DFT results

At the DFT (PBEsol) level, a 6-atom Fe cluster on β-Si3N4(10-10) with 4.5 NH2 and 4.5 NH per nm² (lowest form found, unreacted with the surface) (remark: the same calculation in r2SCAN+rVV10 missed its lab check; rests on an intact structure that is metastable against reacting with the surface) shows an E_4 + E_2 − EN (adsorbed clusters, N the total number of atoms) of 3.78 eV and an E_3 + E_3 − EN (adsorbed clusters, N the total number of atoms) of 3.51 eV.